1. gas-phase dissociative ionization e⁻ + W(CO)5(py) → W(CO)4(py) + CO⁺ + 2 e⁻, py: pyridine: r2SCAN-D4//ωB97X-D3(BJ) (remark: not checked against measurements) thermochemical threshold at 0 K 15.79 eV
2. gas-phase dissociative ionization e⁻ + GeMe3(OMe) → GeMe3⁺ + OCH3 + 2 e⁻: CCSD(T)//ωB97X-D3(BJ) (remark: not checked against measurements) thermochemical threshold at 0 K 10.46 eV
3. reaction Cr(CO)5(PH3)(g) + e⁻ → Cr(CO)4(PH3)⁺(g) + CO(g) + 2e⁻: r2SCAN-D4//ωB97X-D3(BJ) (remark: not checked against measurements; the double hybrid and the other functionals disagree; a ground state's spin is unsure) thermochemical threshold at 0 K 9.69 eV
4. gas-phase ion-pair formation e⁻ + TeCl(NEt2) → Te(NEt2)⁺ + Cl⁻ + e⁻: ωB97M-V//ωB97X-D3(BJ) (remark: not checked against measurements; a ground state's spin is unsure; spin-contaminated) thermochemical threshold at 0 K 6.48 eV
5. the gas-phase dissociative ionization e⁻ + ZnMe(NMe2) → ZnMe + NMe2⁺ (rearranged) + 2 e⁻: ωB97M-V//ωB97X-D3(BJ) (remark: not checked against measurements) thermochemical threshold at 0 K 8.71 eV
6. gas-phase dissociative ionization e⁻ + Cu(nacnac)(C2H4) → Cu(nacnac)⁺ + C2H4 + 2 e⁻, nacnac: N,N'-dimethyl-2,4-pentanediiminato: ωB97M-V//ωB97X-D3(BJ) (remark: not checked against measurements) thermochemical threshold at 0 K 7.93 eV
7. the gas-phase dissociative electron attachment e⁻ + Te(NH2)(OtBu) → Te(OtBu) + NH2⁻: ωB97M-V//ωB97X-D3(BJ) (remark: not checked against measurements) thermochemical threshold at 0 K 1.72 eV
8. gas-phase dissociative electron attachment e⁻ + MgH(NEt2) → Mg(NEt2) + H⁻: CCSD(T)//ωB97X-D3(BJ) (remark: not checked against measurements) thermochemical threshold at 0 K 2.31 eV
9. gas-phase dissociative electron attachment e⁻ + Cu(OH)(iPr-amd) → Cu(iPr-amd)⁻ (rearranged) + OH, iPr-amd: N,N'-diisopropylacetamidinato: ωB97M-V//ωB97X-D3(BJ) (remark: not checked against measurements; the double hybrid and the other functionals disagree) thermochemical threshold at 0 K 2.37 eV
10. gas-phase dissociative electron attachment e⁻ + P(NEt2)2(OH) → P(NEt2)(OH)⁻ + NEt2: B2GP-PLYP-D3(BJ)//ωB97X-D3(BJ) (remark: not checked against measurements) thermochemical threshold at 0 K 2.53 eV
11. the gas-phase dissociative ionization e⁻ + InCl2(hfac) → InCl2 + hfac⁺ (rearranged) + 2 e⁻, hfac: hexafluoroacetylacetonato: r2SCAN-D4//ωB97X-D3(BJ) (remark: not checked against measurements) thermochemical threshold at 0 K 13.75 eV
12. gas-phase dissociative ionization e⁻ + CrCpF → CrCp⁺ + F + 2 e⁻: CCSD(T)//ωB97X-D3(BJ) (remark: not checked against measurements) thermochemical threshold at 0 K 12.06 eV